Task: estimate the r²SCAN+rVV10 result for Al7Sb9 (P3m1) (NM calculation).
Answer: calculated bandgap 0.75 eV

Task: estimate the r²SCAN+rVV10 result for InK3P2 (Ibam).
Answer: calculated bandgap 1.24 eV